[r2SCAN meta-GGA] tetragonal Ba2RhPd4Sb3 (space group P-4m2): states at the Fermi level = 0.73 per eV per atom
[r2SCAN meta-GGA] tetragonal La5Pt2Sb (space group I4/mcm): states at the Fermi level = 0.84 per eV per atom